DFT results

formula	symmetry	case	functional	remark	substitution energy [eV]
AlVC2	R3m	Ga substituting for Al, 1 in 7	DFT-LDA	doubtful: it includes the strain energy of another functional's geometry	1.1
Ca3TiCBi2	P-6m2	Ge substituting for Bi, 1 in 8	MACE-MPA-0 (machine-learned potential)	-	0.4
indium gallium aluminum phosphide In₃Ga₄AlP₈	Pm	Ga-site Zn (site 2 of 4), 1 in every 8 substituted	DFT (PBE)	-	0.9
beta-Si3N4	P63/m	C substituting for N (site 2 of 2), 1 in 16	DFT (PBEsol)	-	3.9